DFT results

formula  method  remark  result
Fd-3m silicon (110)/F-43m zinc sulfide (110) heterojunction  r²SCAN+rVV10  this method missed its lab check  conduction band lineup (Si measured from ZnS) -0.49 eV
F-43m gallium antimonide (110)/I-42d copper gallium telluride (110) heterojunction  r²SCAN+rVV10 with HSE06 band edges  this method missed its lab check  conduction band lineup (GaSb measured from CuGaTe2) -0.17 eV
I-42d CuInS2(110) on F-43m ZnSe(110)  DFT-HSE06  this method missed its lab check  conduction band lineup (CuInS2 measured from ZnSe) -0.73 eV
F-43m zinc sulfide (110)/F-43m gallium phosphide (110) heterojunction  r²SCAN+rVV10 with HSE06 band edges  this method missed its lab check  conduction band lineup (ZnS measured from GaP) 0.10 eV
F-43m gallium phosphide (110)/I-42d copper gallium sulfide (110) heterojunction  r²SCAN+rVV10  this method missed its lab check  conduction band lineup (GaP measured from CuGaS2) 0.34 eV
R-3m Ge4As2Te7(0001) on Pnma LaAsTe(100)  r²SCAN+rVV10 with HSE06 band edges  -  conduction band lineup (Ge4As2Te7 measured from LaAsTe) -0.57 eV
F-43m CdSe(100) on F-43m InAs(100), fit 3  r²SCAN+rVV10 with dielectric-dependent hybrid r²SCAN band edges  this method missed its lab check  conduction band lineup (CdSe measured from InAs) 0.72 eV
Fd-3m C(110) on F-43m BN(110)  r²SCAN+rVV10 with HSE06 band edges  this method missed its lab check  conduction band lineup (C measured from BN) 1.18 eV